Simulation summary

Formula  Symmetry  Case  Theory  Remark  Result
monoclinic Sc2CrMn2Fe  C2/m  -  rVV10  doubtful  density of states within about 0.2 eV of the Fermi energy 0.960 states/eV per atom; spin polarisation of the electronic states near the Fermi level -29.24 %; maximum local spin moment 2.173 Bohr magnetons
AlB2-type NbB2  P6/mmm  biaxially strained by -1.6% in the (10-10) plane  DFT-PBEsol  -  density of states within about 0.2 eV of the Fermi energy 0.314 states/eV per atom; ⟨vF⟩ 8.614 10⁵ m/s; total energy per atom referenced to zero strain 10.69 meV atom⁻¹; ⟨σ∥⟩ (tension positive) -11.34 GPa
ZrMo2B2  I4/mmm  on the lattice of ZrV2B2  LDA (VWN)  -  density of states within about 0.2 eV of the Fermi energy 0.290 states/eV per atom
tetragonal BaCa2Zn  P4/mmm  -  DFT-PBEsol  -  density of states within about 0.2 eV of the Fermi energy 1.094 states/eV per atom; ⟨vF⟩ 2.748 10⁵ m/s; VRH shear modulus G 12.63 GPa; Young's modulus (Voigt–Reuss–Hill average) 31.00 GPa; C11 41.70 GPa; C12 2.99 GPa